{"compound": "orthorhombic Ag₂SnSeS₂", "space_group": "Cmc2₁, No. 36", "method": "r2SCAN+rVV10", "magnetic moment [μB per atom]": 0.00}